Calculated properties

- 4H-SiC, C vacancy, k configuration on the C sublattice, M(q = -1) = 1 μ_B, M(q = -2) = 0 μ_B: hybrid DFT (HSE06) (remark: one charge is never the lowest (negative U); this level is far from its measurements; such energies were too low in their lab check) vertical photoionization energy (electron release from charge -2) 1.00 eV, vertical emission energy if radiative (hole capture at charge -2) 2.14 eV
- (0001)-oriented LaF3 surface, reaction La(N2H4)* + 3 F* → La vacancy + LaF3(N2H4)(g) at a top La atom (originally bonded to 9 F), lateral cell area of 1.33 nm²: rev-vdW-DF2//r2SCAN+rVV10 (remark: not checked against measurements) desorption energy of the etch product 5.30 eV
- substitutional N impurity at a lattice site 2.5 Å beneath the (110) surface of Cu, N moves off-site on relaxation: r2SCAN+rVV10 on rescaled rev-vdW-DF2 geometries (remark: the same calculation in rev-vdW-DF2 missed its lab check on pure metals; metastable, as a structure with a displaced host atom lies lower) substitution energy (N taken from gaseous NH3 minus 3/2 H2, Cu returned to solid Cu) 3.63 eV, segregation energy (from the like site 3.7 Å deep, negative if this site is favored) -0.09 eV
- Sc-doped layered hexagonal GaN (50% of cation sites, layers held flat), fully relaxed, single Ga24Sc24N48 SQS: HSE06 on r2SCAN+rVV10 geometries (remark: this method missed its lab check) calculated band gap (counting any defect levels) 2.55 eV
- Pt5AlP (space group P4/mmm), r2SCAN lattice parameters and atomic positions: r2SCAN+SOC product ρλ of resistivity and mean free path (constant mean free path, along a) 50.5 ×10⁻¹⁶ Ω m², product ρλ of resistivity and mean free path (constant mean free path, along c) 31.5 ×10⁻¹⁶ Ω m², product ρλ of resistivity and mean free path (constant mean free path, from the conductivity's mean over directions) 42.0 ×10⁻¹⁶ Ω m²
- adsorbate-free Ru(0001), C atom (bonded to 2 C, and to 3 Ru of the surface; one of 2 alike) of intact adsorbed 3-hexyne, θ = 0.99 nm⁻²: RPBE ΔSCF on r2SCAN+rVV10 geometries (remark: not checked against measurements) core-level C 1s binding-energy shift (relative to C bonded to 2 C in gaseous hexyne, after adding the adsorbate-free surface's work function) -0.77 eV
- Mo (space group Im-3m), free-standing 1.42 nm thick (100) film, 9 atomic layers, 300 K, current along [001]: PBEsol + non-self-consistent spin-orbit coupling on rescaled r2SCAN geometries (remark: not checked against measurements) ballistic conductance per width (Fermi level shifted by -0.2 eV) 14.9 G₀/nm, ballistic conductance per width (Fermi level shifted by -0.1 eV) 15.1 G₀/nm, ballistic conductance per width (Fermi level shifted by +0.1 eV) 17.9 G₀/nm, ballistic conductance per width (Fermi level shifted by +0.2 eV) 17.4 G₀/nm
- amorphous InGaZnO_x (In/Ga/Zn molar ratio 1/3/6), Ga atom (bonded to 5 O at 1.82 to 2.05 Å), defect-free quenched configuration #4: HSE06 on r2SCAN geometries (remark: such values missed their lab check; a learned potential made the glass) quadrupole coupling C_Q of ⁷¹Ga -17.2 MHz
- polar orthorhombic (Pca21) Hf0.5Zr0.5O2 with Al on 6.25% of the cation sites and compensating vacancies on 1.56% of the O sites, (111) film, +1% biaxial strain, Hf15Zr15Al2O63 SQS cell, homogeneous polarization switching via the tetragonal phase: HSE06 on r2SCAN+rVV10 geometries (remark: the tetragonal structure is distorted) calculated band gap (at the transition state) 5.18 eV
- Ir (space group Fm-3m), substitutional Te: r2SCAN + defect scattering theory (remark: spin-orbit coupling would change it) residual resistivity in the dilute limit 4.76 μΩ cm per at.%
- BeO (space group P63mc), I1 stacking fault on (0001): HSE06 on r2SCAN geometries step in an electron's potential energy across the fault (going towards the cation face) -0.132 eV
- reaction AlI2(g) + e⁻ → AlI⁺(g) + I(g) + 2e⁻: ωB97M-V//ωB97X-D3(BJ) (remark: not checked against measurements) thermochemical threshold energy at 0 K 10.21 eV
- Cl on O's site in amorphous InGaZnO4, at an O site originally bonded to Ga at 1.93 Å, Zn at 1.95 Å, Ga at 1.97 Å, Fermi level at the conduction band minimum, against ½Cl2 and ½O2: HISS (remark: a learned potential made the glass; not checked against measurements; one site in one model; includes a lasting rearrangement of the glass) formation energy (charge -1) 2.45 eV
- gaseous NbOCl2, name: dichlorooxoniobium: ωB97X-D3(BJ) Nb-O distance 1.674 Å, Nb-Cl distance (center to ligand) 2.298 Å, Cl-Nb-Cl angle 129 degrees, Cl-Nb-O angle 116 degrees
- perovskite (SrTiO3)_8 containing 4 substitutional Ca at Sr positions, epitaxial (111) film, in-plane biaxial strain of 0%, single quasirandom supercell with P1 symmetry, a ≤ b ≤ c in pseudocubic notation: DFT (LDA) (remark: not checked against measurements) lattice constant a 3.811 Å, lattice constant b 3.814 Å, lattice constant c 3.842 Å, volume per formula unit 55.84 Å³
- bare C54-TiSi2(001), surface Ti atom (bonded to 2 H and 8 Si, and to B of the adsorbate; level with the adsorbate-free surface's top heavy atom) beside intact adsorbed B2H6, coverage 0.64 per nm²: RPBE ΔSCF on r2SCAN+rVV10 geometries (remark: its lab check passed, but had no case like this; the thin slab distorts; the surface is metastable, as it has a lower form; its calibration, in a metal, may not carry over; at best metastable, as a reacted form is lower) core-level Ti 2p3/2 binding energy (from the Fermi level, calibrated to one measured line) 453.83 eV
- Mg (space group P6_3/mmc), 1/3[-12-10](10-11) slip: DFT (r2SCAN) (remark: not checked against measurements) unstable stacking fault energy (relaxed only along the normal) 388 mJ/m², fraction of the slip at the energy's maximum (relaxed only along the normal) 0.5, greatest restoring stress (relaxed only along the normal) 4.00 GPa
- α-cristobalite SiO2(101) surface with 2.4 OSi(CH3)3 and 2.4 OH groups per nm², C atom (in C4F6; bonded to 2 F and C, and to C of the surface) of reacted hexafluorobutadiene (turned into C5H3F6 (with CH3 from the slab, on Si)), θ = 0.61 nm⁻²: HSE06 ΔSCF on r2SCAN+rVV10 geometries (remark: its lab check passed, but had no case like this; one of several forms of this termination; other products may be lower) core-level C 1s binding energy (from the vacuum level of the adsorbate-free surface, calibrated to one measured line) 294.65 eV
- Zn-for-Li substitution at a (11-20)-plane 180° domain wall in the R3c phase of LiNbO3, Y-type wall, q = +1, defect at (0.25, 0.25, 0.25) in the rhombohedral cell of the paraelectric parent, 82 Å² of wall per defect: PBEsol on r2SCAN+rVV10 geometries (remark: not checked against measurements; uncorrected for its images' field, which can attract the wall) barrier for the wall to step through the defect (easier direction) 0.177 eV, barrier for the wall to step through the defect (harder direction) 0.192 eV, highest overall climb for the wall to pass the defect (easier direction) 0.216 eV, highest overall climb for the wall to pass the defect (harder direction) 0.227 eV
- amorphous In-Ga-Zn oxide (In:Ga:Zn = 1:3:2), O atom (bonded to 1 In, 1 Ga and 1 Zn at 1.81 to 2.17 Å), defect-free, quenched sample 1: HSE06 on r2SCAN geometries (remark: such values missed their lab check; a learned potential made the glass) quadrupole coupling C_Q of ¹⁷O 5.01 MHz
- CuAu-I Ga0.5Al0.5As, Ru in an interstitial position, chemically ordered alloy, elemental reservoirs (Δμ_i = 0 for all species): hybrid DFT (HSE06) (remark: a lower state may be missing; a hybrid suits this metal reservoir poorly; not checked against measurements) formation energy with Fermi level in mid gap 2.08 eV, most stable charge with Fermi level in mid gap 0.00 e, formation energy with Fermi level at valence band top (charge +2) 0.95 eV, formation energy with Fermi level at valence band top (charge +1) 1.31 eV, formation energy with Fermi level at valence band top (charge 0) 2.08 eV
- Sc-doped, O-deficient tetragonal Hf0.5Zr0.5O2 (P42/nmc) with Sc on 6.25% of cation sites and compensating vacancies on 1.56% of O sites, coherent with the (111) plane of the polar phase at 0% biaxial strain, in its own most stable orientation, one SQS supercell (Hf15Zr15Sc2O63): r2SCAN+rVV10 effective coordination number of Sc 6.3, mean bond length of Sc 2.148 Å, effective coordination number of Hf 6.6, mean bond length of Hf 2.134 Å, effective coordination number of Zr 6.7, mean bond length of Zr 2.158 Å
- diamond cubic Si (space group Fd-3m), substitutional C adjacent to Cr in an interstitial position, charge 0, spin 2, about Cs symmetry, nucleus: Si with 4 Si at 2.35 to 2.38 Å, 5.02 Å from the atom with the most spin, mean of 2 alike: r2SCAN on HSE06 geometries (remark: the isotropic part lacks core polarization) isotropic ²⁹Si hyperfine coupling a -6.69 MHz, axial ²⁹Si hyperfine coupling b (A∥ = a + 2b) -0.45 MHz
- one Al atom on a free-standing trigonal-prismatic (1H) MoSe2 monolayer with two adjacent Se top-bottom pairs missing, as-landed position, N_sheet = 77 with PBC: r2SCAN+rVV10 highest filled level relative to the vacuum (on the atom's side) -5.18 eV, lowest empty level relative to the vacuum (on the atom's side) -4.69 eV